Computed values

## La7Pd3 (space group P63mc), r2SCAN structure
HSE06 + Boltzmann transport with a constant mean free path results
remark: the same calculation in r2SCAN missed its lab check
ordinary Hall effect (OHE) coefficient in a weak a-axis magnetic field at 295 K (negative for electrons): 5.60 ×10⁻¹⁰ m³/C
normal Hall coefficient at 295 K in a weak magnetic field parallel to c (negative for n-type conduction): -22.0 ×10⁻¹⁰ m³/C
directional mean of the ordinary Hall coefficient for ωcτ ≪ 1 at 295 K (RH < 0 for electrons): -3.60 ×10⁻¹⁰ m³/C

## cubic ZrC, r2SCAN structure
LAK + Boltzmann transport with a constant mean free path results
remark: the same calculation in r2SCAN missed its lab check; the mean Hall coefficient's sign depends on the scattering that is assumed
normal Hall coefficient at 295 K (low field, negative for n-type conduction): -7.13 ×10⁻¹⁰ m³/C

## L12 Al₃Li, r2SCAN structure
HSE06 + Boltzmann transport with a constant relaxation time results
remark: the same calculation in r2SCAN missed its lab check on Hall coefficients for a constant mean free path; the mean Hall coefficient's sign depends on the scattering that is assumed
normal Hall coefficient at 295 K (low field, negative for n-type conduction): 0.195 ×10⁻¹⁰ m³/C

## RbAu4In6 (space group P-6m2), r2SCAN structure
PBEsol + Boltzmann transport with a constant relaxation time results
remark: the same calculation in r2SCAN missed its lab check on Hall coefficients for a constant mean free path
ordinary Hall effect (OHE) coefficient in a weak a-axis magnetic field at 295 K (negative for electrons): 0.953 ×10⁻¹⁰ m³/C
normal Hall coefficient at 295 K in a weak magnetic field parallel to c (negative for n-type conduction): 6.40 ×10⁻¹⁰ m³/C
directional mean of the ordinary Hall coefficient for ωcτ ≪ 1 at 295 K (RH < 0 for electrons): 2.77 ×10⁻¹⁰ m³/C

## BaPtAs₂ (space group No. 63), r2SCAN structure, axes c < a < b
r2SCAN with spin–orbit coupling + Boltzmann transport with a constant mean free path results
remark: the same calculation in r2SCAN missed its lab check; so anisotropic that a polycrystal's value can lie far from the mean
ordinary Hall effect (OHE) coefficient in a weak a-axis magnetic field at 295 K (negative for electrons): -8.05 ×10⁻¹⁰ m³/C
ordinary Hall coefficient for B ∥ b and ωcτ ≪ 1 at 295 K (RH < 0 for electrons): 1.78 ×10⁻¹⁰ m³/C
normal Hall coefficient at 295 K in a weak magnetic field parallel to c (negative for n-type conduction): 11.2 ×10⁻¹⁰ m³/C
directional mean of the ordinary Hall coefficient for ωcτ ≪ 1 at 295 K (RH < 0 for electrons): 1.66 ×10⁻¹⁰ m³/C

## hexagonal Laves phase LuRe₂, r2SCAN structure
HSE06 + Boltzmann transport with a constant relaxation time results
remark: the same calculation in r2SCAN missed its lab check on Hall coefficients for a constant mean free path; the mean Hall coefficient's sign depends on the scattering that is assumed
ordinary Hall effect (OHE) coefficient in a weak a-axis magnetic field at 295 K (negative for electrons): -0.630 ×10⁻¹⁰ m³/C
normal Hall coefficient at 295 K in a weak magnetic field parallel to c (negative for n-type conduction): 6.15 ×10⁻¹⁰ m³/C
directional mean of the ordinary Hall coefficient for ωcτ ≪ 1 at 295 K (RH < 0 for electrons): 1.63 ×10⁻¹⁰ m³/C

## Zr₉Pt₁₁ (space group No. 87), r2SCAN structure
PBEsol + Boltzmann transport with a constant relaxation time results
remark: the same calculation in r2SCAN missed its lab check on Hall coefficients for a constant mean free path; the mean Hall coefficient's sign depends on the scattering that is assumed
ordinary Hall effect (OHE) coefficient in a weak a-axis magnetic field at 295 K (negative for electrons): -1.44 ×10⁻¹⁰ m³/C
normal Hall coefficient at 295 K in a weak magnetic field parallel to c (negative for n-type conduction): -0.354 ×10⁻¹⁰ m³/C
directional mean of the ordinary Hall coefficient for ωcτ ≪ 1 at 295 K (RH < 0 for electrons): -1.08 ×10⁻¹⁰ m³/C

## LaRh₃Si₂ (space group No. 191), r2SCAN structure
r2SCAN with spin–orbit coupling + Boltzmann transport with a constant mean free path results
remark: the same calculation in r2SCAN missed its lab check; so anisotropic that a polycrystal's value can lie far from the mean
ordinary Hall effect (OHE) coefficient in a weak a-axis magnetic field at 295 K (negative for electrons): 3.31 ×10⁻¹⁰ m³/C
normal Hall coefficient at 295 K in a weak magnetic field parallel to c (negative for n-type conduction): -11.3 ×10⁻¹⁰ m³/C
directional mean of the ordinary Hall coefficient for ωcτ ≪ 1 at 295 K (RH < 0 for electrons): -1.56 ×10⁻¹⁰ m³/C

## KAu₄In₂ (space group No. 140), r2SCAN structure
r2SCAN + Boltzmann transport with a constant relaxation time results
remark: this method missed its lab check on Hall coefficients for a constant mean free path; so anisotropic that a polycrystal's value can lie far from the mean
ordinary Hall effect (OHE) coefficient in a weak a-axis magnetic field at 295 K (negative for electrons): -0.833 ×10⁻¹⁰ m³/C
normal Hall coefficient at 295 K in a weak magnetic field parallel to c (negative for n-type conduction): 8.82 ×10⁻¹⁰ m³/C
directional mean of the ordinary Hall coefficient for ωcτ ≪ 1 at 295 K (RH < 0 for electrons): 2.39 ×10⁻¹⁰ m³/C

## YCu4In (space group F-43m), r2SCAN structure
PBEsol + Boltzmann transport with a constant relaxation time results
remark: the same calculation in r2SCAN missed its lab check on Hall coefficients for a constant mean free path; its Fermi surface is small, so slight doping could change this greatly
normal Hall coefficient at 295 K (low field, negative for n-type conduction): -263 ×10⁻¹⁰ m³/C

## Co2Al9 (space group P21/c), r2SCAN structure, axes a < b < c
PBEsol + Boltzmann transport with a constant mean free path results
remark: the same calculation in r2SCAN missed its lab check; so anisotropic that a polycrystal's value can lie far from the mean
directional mean of the ordinary Hall coefficient for ωcτ ≪ 1 at 295 K (RH < 0 for electrons): 2.49 ×10⁻¹⁰ m³/C

## SrAg (space group No. 62), r2SCAN structure, axes b < c < a
r2SCAN with spin–orbit coupling + Boltzmann transport with a constant relaxation time results
remark: the same calculation in r2SCAN missed its lab check on Hall coefficients for a constant mean free path
ordinary Hall effect (OHE) coefficient in a weak a-axis magnetic field at 295 K (negative for electrons): 3.66 ×10⁻¹⁰ m³/C
ordinary Hall coefficient for B ∥ b and ωcτ ≪ 1 at 295 K (RH < 0 for electrons): -2.08 ×10⁻¹⁰ m³/C
normal Hall coefficient at 295 K in a weak magnetic field parallel to c (negative for n-type conduction): 1.52 ×10⁻¹⁰ m³/C
directional mean of the ordinary Hall coefficient for ωcτ ≪ 1 at 295 K (RH < 0 for electrons): 1.03 ×10⁻¹⁰ m³/C